Ag2Au (space group I4/mmm, no. 139) / rSCAN / DOS within ~0.2 eV of EF 0.271 states/eV per atom / mean magnitude of the group velocity on the Fermi surface 12.17 10⁵ m/s